Q: What does r2SCAN meta-GGA give for NaSbTe2 (C2/c)?
A: The electronic part of the relative permittivity (εel) is 12.40, the frequency of the lowest Γ-point optical mode is 33 cm^-1, the maximum phonon frequency ω_max at Γ (with NAC) is 168 cm^-1 and the mean wavenumber of the polar vibrational modes is 49 cm^-1.

Q: What does isotropic Eliashberg theory in PBEsol give for thorium disilicide (P6/mmm)?
A: The isotropic Migdal–Eliashberg critical temperature is 0.2 K.
Measurements on it find a superconducting temperature of 2.41 K (β, C32).

Q: What does r2SCAN, of the electrons alone, at long wavelengths give for PbCsCl2F (Amm2)?
A: The birefringence magnitude is 0.251 and the refractive index n is 1.834.

Task: estimate the r2SCAN meta-GGA result for Ag2PbBr4 (P4/mmm).
Answer: net spin moment 0.00 Bohr magnetons per atom

Task: estimate the r2SCAN+rVV10 result for PbLu4C2Sb (P6_3/mmc).
Answer: formation energy -0.78 eV atom⁻¹

Q: What does r2SCAN+D4 give for HfNF (Pmmn)?
A: The density ρ is 8.96 g/cm3 and the formation energy with respect to competing phases is 81 meV per atom.

Q: What does PBEsol, quasi-harmonic to first order give for RuP3 (Im-3)?
A: The mean linear thermal expansivity at 300 K calculated with the PBEsol functional is 3.6 ppm/°C, the DFT-PBEsol average linear TEC in the range 300–1000 K is 4.6 ppm/°C, the mode-averaged Grüneisen parameter at 300 K calculated with the PBEsol functional is 0.78 and the PBEsol temperature derivative of pressure at constant volume at 300 K is 1.78 MPa/K.

Task: estimate the r2SCAN, from the Fermi surface result for Ir3Fe (Cmmm).
Answer: average Drude plasma frequency 5.86 eV

Task: estimate the r2SCAN+rVV10 result for Ba2Sn (Pnma).
Answer: formation energy -0.79 eV atom⁻¹

Task: estimate the r2SCAN, of the electrons alone, at long wavelengths result for InLaCaBr6 (P-6).
Answer: refractive index n 2.115 and birefringence magnitude 0.048

Task: estimate the PBEsol with the coupling to phonons result for HfTiSi (I4/mmm).
Answer: Sommerfeld coefficient 9.83 mJ/(mol K²)

Task: estimate the r2SCAN meta-GGA result for Mg5Ag3Sb (P63/mcm).
Answer: net spin moment 0.00 Bohr magnetons per atom